DFT results

r²SCAN gives an In atom (bonded to 6 O; 2.80 Å from the defect) at interstitial H (charge +1; as a hydroxyl; nearest metals Zn at 2.3 Å, Zn at 2.3 Å, Zn at 2.6 Å, Zn at 2.6 Å and In at 2.8 Å) in InGaZnO4 with an amorphous structure (remark: not checked against measurements; a learned potential made the glass; without the cell's charged background, about 0.2 eV higher per unit of positive charge; with the core hole its sign may differ) an In 1s XPS binding energy shift (initial-state approximation) referenced to the mean of all In sites in the defect-free film of -0.11 eV and an In 1s BE shift (initial state only, same atom, defective minus pristine) of 0.11 eV.